Simulation summary

* iridium monosilicide (IrSi) (Pnma), germanium diffusion by exchange with a vacancy, Si-site species + V_Si pair, cell setting b < a < c, chemical-potential range cut off by elemental precipitation or spontaneous vacancies, stability against other compounds not imposed: RPBE on r²SCAN geometries (remark: the same calculation in r2SCAN missed its lab check; diffusion in real samples may be far faster) diffusion activation energy at the equilibrium vacancy concentration under Ir-rich conditions 3.04 eV, diffusion activation energy at the equilibrium vacancy concentration under Si-rich conditions 4.37 eV
* the gas-phase ligand exchange Mo(C2H5)Cl3 + Zn(C2H5)2 → Mo(C2H5)2Cl2 + Zn(C2H5)Cl: r²SCAN-D4//ωB97X-D3(BJ) (remark: not checked against measurements) ΔH‡(298 K) relative to separated reactants on the triplet surface 0.4 kJ/mol
* single antimony adatom at the B-type step edge, with its triangular microfacet, on palladium (111): transition-state theory on r²SCAN+rVV10 with PBEsol's prefactor (remark: this method missed its lab check on barriers; the slab's magnetism may be an artefact) terrace hopping rate per path at 25 °C 1.3e+10 s⁻¹, terrace hopping rate per path at 100 °C 3.6e+10 s⁻¹
* CH2OH adsorbed on Ru(0001) precovered with 1.9 chd per nm², 1.59 nm² cell, chd: 1,3-cyclohexadiene: RPBE//rev-vdW-DF2 (remark: the same calculation in rev-vdW-DF2 missed its lab check on clean surfaces) formation energy referenced to gas-phase CH4, H2O and H2 1.95 eV